[linear response in r2SCAN] MgTi3N [Pm-3m]: electron-phonon coupling λ = 0.35